Computed values

| formula | symmetry | theory | remark | ΔH_mix relative to SnGe3S2Se2 (R3m) and SnGe3S2Te2 (R3m) [meV/atom] |
|---|---|---|---|---|
| SnGe3S2TeSe | Cm | r2SCAN | doubtful: it includes the strain energy of another functional's geometry | 2.933 |